Calculated properties

Task: estimate the LDA+U result for trigonal ZnCdSe₂ (P3m1) (+3.6% biaxial strain in the (0001) plane).
Answer: mean electron mass 0.08 electron masses

Q: What does PBE give for tetragonal Pb₂CoZnO₄ (P4/mmm)?
A: The net moment is 0.3 μB per atom.

Q: What does LDA give for trigonal GaVC₂ (P3m1) (+2% biaxial strain in the (0001) plane) (remark: doubtful: the average over energy may be far from the value at the Fermi level itself, and can even change the other way)?
A: The density of states within about 0.4 eV of the Fermi level is 0.382 states/eV per atom.

Task: estimate the PBE result for orthorhombic Mn₂Co₂N (Cmmm) (+1.5% uniaxial strain along [100]).
Answer: lattice constant a 5.823 Å, lattice constant b 6.446 Å, lattice constant c 2.802 Å, density 7.635 g/cm³, mean distance to the nearest neighbour 1.914 Å and shortest distance from N to its first shell of neighbours 1.878 Å